According to DFT (PBEsol), BaSnO₃ perovskite ((110) film at +2% biaxial strain, space group Ibam, pseudocubic axes a ≤ b) (remark: the same calculation in r2SCAN+rVV10 missed its lab check; its symmetry isn't settled; the gap is narrow, which makes responses unsure; r2SCAN+rVV10 missed a lab check of how strain shifts anatase's soft mode) has a soft-mode share of the ionic permittivity along a of 0.27, a soft-mode share of the ionic permittivity along b of 0.27 and a soft-mode share of the ionic permittivity along c of 0.36.
At the DFT-LDA level, Te-doped rutile TiO₂ (1 Te replacing Ti in 8 formula units) (stress-free, space group C2/m, the ideal rutile cell's axes a ≤ b) (remark: the same calculation in r2SCAN+rVV10 missed its lab check; functionals disagree on whether it's polar; the gap is narrow, which makes responses unsure; undoped rutile TiO2 comes out much too soft) shows a soft-mode share of the ionic permittivity along a of 0.52, a soft-mode share of the ionic permittivity along b of 0.52 and a soft-mode share of the ionic permittivity along c of 0.34.